Crystal; Symmetry; Case; Theory; Remark; Result
BaGa2TiO6; P3m1; -; r2SCAN; -; energy of formation -2.71 eV per atom
GdGaO2; P2_1; -; r2SCAN; -; volume 15.1 Å³ per atom
Cu2MgO4; Fd-3m; start: HSE06; DFT (HSE06); -; band gap of the HSE06 run from which G0W0 starts 2.07 eV
Ca2Ru3O8; C2/m; -; HSE06; -; computed band gap 1.77 eV
SbSe; P-3m1; -; r2SCAN+D4; -; bulk modulus 32 GPa
La2Ni2Te5; C2/m; -; r2SCAN+rVV10; -; volume 27.0 Å³ per atom
MnSe; P4/nmm; -; r2SCAN; not an altermagnet; "spin polarisation of a current along its best direction 0.00 %; largest altermagnetic splitting 0.00 eV; mean altermagnetic splitting 0.000 eV"
Na3CdBiO; Cmcm; -; r2SCAN+rVV10; -; "density 5.18 g/cm³; energy above competing phases 48 meV/atom; states at Fermi level 0.01 per eV per atom"
Hf2Ti3Co8In3; Pm-3m; -; r2SCAN; -; energy of formation -0.29 eV per atom
MgCdSi; P6/mmm; -; r2SCAN; -; energy of formation 0.20 eV per atom
KSr2Ni2O6; P1; -; r2SCAN+U; the magnetic order is undecided; net moment 0.18 μB per atom
ScMoO4F; C2/c; (100) surface; r2SCAN; -; surface energy 0.58 J/m²